First-principles data

Compound, Symmetry, System, Functional, Remark, Result
a-Al2O3 with a surface OH coverage of 7.2 per nm², -, "reaction O-[C4H12NSi]* + MoO2Cl2 → O-MoOCl2(O[C4H12NSi])* at a full inhibitor layer of bis(dimethylamino)dimethylsilane (bound by SiMe2(NMe2)2 + H* → SiC4H12N* + C2H7N; 1.8 per nm²), less one molecule per cell,, supercell area of 1.11 nm²", r2SCAN+rVV10, an unconfirmed saddle; one patch of a glass that a learned potential made; other bonds change too; the slab has a lower form, reacting Si-O distance at the transition state (shorter of two) 1.71 Å; reacting Si-O distance at the transition state (longer of two) 2.17 Å; reacting Mo-O distance at the transition state 1.86 Å
the reaction CH3N(CH2)NH2* → CH3N(CH)NH2* + H* on W(110), -, -, RPBE//rev-vdW-DF2, not checked against measurements, reaction energy (each species adsorbed separately) -0.71 eV
bixbyite In2O3, "Ia-3, #206", "Ni substituting for In (Ni_{In}), charge 0, spin 1/2, on the In site with 6 O at a mean 2.18 Å, about Ci symmetry, nucleus: In with 6 O at 2.11 to 2.25 Å, 3.79 Å from the atom with the most spin, mean of 2 alike", r2SCAN on HSE06 geometries, -, quadrupole coupling eQVzz/h of ¹¹⁵In -132 MHz; net spin on the atom (in its Voronoi cell) 0.001 electrons
ordinary near-interfacial Si–Si bond in a SiO2-on-Si0.75Ge0.25(001) stack (Si0.75Ge0.25 strained to a∥ = a_Si), -, "1.6 Å into the Si0.75Ge0.25 from interface 1, total charge 0, reaction: Si-Si + HCl → Si-Cl + H-Si", HSE06, "one path at one site in one model; more than one step, with one saddle converged; not checked against measurements", forward barrier 1.49 eV; reverse barrier 1.00 eV
F-doped silicon oxide (SiOF) with 7 at.% F (amorphous Si36F8O68 model), -, "reaction Si-O + H2 → Si-H + H-O of one molecule with one Si-O bond, at the TS for cleavage of one typical Si–O bond (length 1.62 Å, Si–O–Si angle 150°, Si center bound to 4 O, departing O to 2 Si)", r2SCAN+rVV10, the glass is a bond-switching model, Bader charge of the attacked Si 3.22 e; Bader charge of the leaving O -1.52 e; Bader charge of the molecule's attacking H -0.58 e; Bader charge of the transferred H 0.54 e
"dissociative (e,2e) ionization of gas-phase Al(OH2) to Al⁺ and neutral H2O", -, -, ωB97M-V//ωB97X-D3(BJ), not checked against measurements; a structure keeps a stray imaginary mode; the neutral has a lower form, thermochemical threshold energy at 0 K 5.97 eV
"(Al, Ta) co-doped BaTiO3 perovskite (1 Al and 1 Ta on Ti sites per 8 f.u.)", -, "energetically preferred among the configurations studied, no residual stress, space group No. 8 (Cm), a ≤ b ≤ c (pseudocubic), monodomain at 0 K with strain held fixed", LDA, "the same calculation in r2SCAN+rVV10 missed its lab check; the cell is polar, so this may be a frozen ferroelectric's response", lowest principal static permittivity 67.9; middle principal static permittivity 96.2; highest principal static permittivity 103
C, "Fd-3m, #227", "tensile axis ∥ [221], all other σij = 0", PBEsol, not checked against measurements, engineering tensile strain at the peak stress 13.9 %
interstitial oxygen in amorphous indium gallium zinc oxide (In:Ga:Zn = 1:3:6), -, "at a site where it rests at charge 0 as a peroxide ion, with O bonded to Ga at 1.94 Å, Ga at 1.97 Å, Zn at 2.35 Å, and O bonded to Zn at 2.06 Å, Zn at 2.32 Å, Zn at 2.49 Å", HSE06, "a learned potential made the glass; not checked against measurements, and a related check on crystals missed; the RPA puts such levels lower in energy; one site in one model", transition level below conduction band (0/-2) 1.42 eV
the reaction MoOCl3* + BH2* → MoOCl2* + BH2Cl* on Mo(110), -, -, harmonic transition-state theory on r2SCAN+rVV10//rev-vdW-DF2, "the same calculation in rev-vdW-DF2 missed its lab check on barriers; only an estimate, as no saddle converged", "log10 of the forward rate constant in s⁻¹ (200 °C, per site at unit coverages) -1.0; log10 of the forward rate constant in s⁻¹ (300 °C, per site at unit coverages) 1.4; log10 of the forward rate constant in s⁻¹ (400 °C, per site at unit coverages) 3.1; log10 of the backward rate constant in s⁻¹ (300 °C, per site at unit coverages) 8.7"
bulk LaCl3, P63/m, etch reaction LaCl3(s) + CO(g) → LaCl3(CO)(g), rev-vdW-DF2//r2SCAN+rVV10, only r2SCAN+rVV10 has a lab check's verdict, overall reaction energy per atom removed 2.69 eV
In-Ga-O in the amorphous phase (In:Ga at. ratio 1:5), -, "O atom (bonded to 3 Ga; 3.36 Å from the defect) at an O vacancy (charge 0; the missing O was bonded to 3 Ga; nearest metals Ga at 1.4 Å, Ga at 1.5 Å, Ga at 2.3 Å, Ga at 2.7 Å and Ga at 3.4 Å)", r2SCAN, not checked against measurements; a learned potential made the glass; includes a lasting rearrangement of the glass; with the core hole its sign may differ, initial-state O 1s binding-energy shift (relative to its element's mean in the defect-free film) -0.03 eV; initial-state O 1s binding-energy shift (relative to the same atom without the defect) -0.12 eV